First-principles data

r2SCAN run on Ba2Au4AlGe3 (P-4m2, no. 115), neutral Al_Au defect (site 3 of 3), 30-atom cell, chemical potentials of the pure elements finished: formation energy = 0.69 eV